{"compound": "PtSe2", "space_group": "R-3m", "system": "two-dimensional (2D) nanosheet, 3 layers", "method": "HSEsol", "remark": "doubtful: this k-mesh is coarse for a metal", "EA [eV]": 4.51}
{"compound": "ZnAlPS (11-20) surface", "space_group": "R3m", "system": "17.2 Å film", "method": "GGA-PBEsol", "EA [eV]": 4.05}